formula, symmetry, method, result
LaMoO4, C2/c, r2SCAN+rVV10, density 6.08 g/cm3; energy above the lowest-energy combination of other phases 31 meV/atom; cohesive energy E_c 6.53 eV atom⁻¹
Bi₂Fe₄O₉, "Pbam, no. 55", r2SCAN+U, energy of the FM state above the lowest magnetic order (collinear or noncollinear) 197 meV per magnetic atom
CHfTa₂, "Cmmm, no. 65", r²SCAN, formation enthalpy -0.49 eV atom⁻¹
BeMgSb₄Sn₂, "I4̄, no. 82", r2SCAN+rVV10, formation enthalpy -0.09 eV atom⁻¹
Ga₅Pt₃Sc₂, "Cmc2₁, no. 36", r²SCAN, G 36 GPa; elastic modulus 99 GPa
Sn₅Yb₃, "Cmcm, no. 63", r²SCAN, magnetic moment 0.00 Bohr magnetons per atom
Mg2Ti3O8, P63mc, r²SCAN, density 3.77 g/cm3; energy above the lowest-energy combination of other phases 48 meV/atom; cohesive energy E_c 6.30 eV atom⁻¹
Ag₂BInSe₄, "I4̄, no. 82", r²SCAN, "r2SCAN-BTE κ_l ∥ a at 300 K 0.58 W m-1 K-1; κ_ph(300 K) parallel to b from the Peierls–Boltzmann equation at the r²SCAN level 0.58 W m-1 K-1; lattice thermal conductivity along [001] at 300 K obtained by solving the BTE with r2SCAN force constants 0.45 W m-1 K-1; phonon mean-free-path at a normalised accumulated thermal conductivity of 0.5 at 300 K (Peierls–Boltzmann equation, r²SCAN) 3.6 nm; average lattice thermal conductivity κ_L at 300 K without isotope scattering (Boltzmann transport equation, r2SCAN) 0.54 W m-1 K-1; relative weight of four-phonon processes in the scattering of heat-conducting phonons at 300 K (r2SCAN Boltzmann transport) 28.5 %"
InRh₃Y₂, "R3̄m, no. 166", r²SCAN, "signed spin polarisation of the current (majority +, minority −) 0.00 %; minimum plasma energy ħω_p over all directions 3.22 eV; highest Drude plasma frequency along any direction 4.72 eV; ρλ product 15.9 10⁻¹⁶ Ω m²; best-axis ρλ product 11.1 10⁻¹⁶ Ω m²; ρλ along the worst axis 20.3 10⁻¹⁶ Ω m²"
MnSb₂Zr₅, "I4/mcm, no. 140", r²SCAN, largest site-resolved magnetic moment 3.53 μ_B; magnetization 0.00 T; modulus of the electron spin polarization P(E_F) 0.00 %; energetic preference for ferromagnetism over the lowest-lying alternative ordering -39 meV per magnetic atom
CuV, "P2₁/m, no. 11", r²SCAN, "bandwidth of hyperbolic dispersion 0.00 eV; CIELAB chroma C*_ab 4; CIE L* 82; color coordinate a* -2; b* color value (+ yellow, − blue) 3; minimum plasma energy over polarizations 3.04 eV"
Sc4As3S, Cmmm, "phonons alone in PBEsol, at 300 K", electronic mean free path ℓ at T = 300 K 13.5 nm